Cl substituted at Cu sites of the θ-CuAl2(001)/TiN(001) coincidence interface, Al-terminated on the θ-CuAl2 side (one solute atom per 0.72 nm², matched at 1:4 surface cells, rotated by 0°, TiN strained by 0.3% and 0.3%) was studied in r2SCAN meta-GGA (remark: not checked against measurements; an idealized interface, with no sites tried inside the TiN), where its free-surface segregation energy from its most stable form, off the lattice sites beside an empty Cu site, in bulk CuAl2 (negative if bound) (solute on the TiN fracture surface) equals -3.54 eV.